Simulation summary

BaEuRu2Ir2Ge4 (space group C222); PBEsol; mixing energy relative to BaRuIrGe₂ and EuRuIrGe₂ in the I-4m2 structure 24.07 meV atom⁻¹; Poisson's ratio from the Hill-averaged bulk and shear moduli 0.239; longitudinal wave speed cL in a polycrystal 4.306 km s⁻¹; transverse acoustic velocity vT in polycrystalline form 2.520 km s⁻¹; Debye temperature (elastic) 312.3 K